Computed values

crystal, system, method, remark, result
"slab model of the orthorhombic Pca21 Hf0.5Zr0.5O2 (111) surface (free-standing, 5 cation layers)", "polarization along the c axis, alternating Hf/Zr layers, coverage of 1 NH3 per 45 Å² on each surface", r2SCAN+rVV10, not checked against measurements, "Δd_1,2/d_bulk (cation layers counted from the positive-polarization face) -1.3 %; Δd_2,3/d_bulk (cation layers counted from the positive-polarization face) 0.7 %; Δd_3,4/d_bulk (cation layers counted from the positive-polarization face) 0.6 %; Δd_4,5/d_bulk (cation layers counted from the positive-polarization face) 0.3 %"
"slab model of the cubic HfO2 (100) surface (Fm-3m, free-standing, 4 cation layers)", clean surface, r2SCAN+rVV10, "this method missed its lab check; the film left that phase as it relaxed, and what it became depends on the search", "expansion (+) or contraction (−) of the 1–2 cation layer spacing relative to bulk (numbering starts at the outermost layer, both faces averaged) 6.2 %; expansion (+) or contraction (−) of the 2–3 cation layer spacing relative to bulk (numbering starts at the outermost layer, both faces averaged) 6.4 %"
free-standing (-101) slab of monoclinic (P21/c) ZrO2 with 8 cation layers, H2O coverage of 2 per 35 Å² on each side, r2SCAN+rVV10, not checked against measurements, "expansion (+) or contraction (−) of the 1–2 cation layer spacing relative to bulk (numbering starts at the outermost layer, both faces averaged) -4.1 %; expansion (+) or contraction (−) of the 2–3 cation layer spacing relative to bulk (numbering starts at the outermost layer, both faces averaged) 1.9 %; expansion (+) or contraction (−) of the 3–4 cation layer spacing relative to bulk (numbering starts at the outermost layer, both faces averaged) 0.2 %; expansion (+) or contraction (−) of the 4–5 cation layer spacing relative to bulk (numbering starts at the outermost layer, both faces averaged) 0.0 %"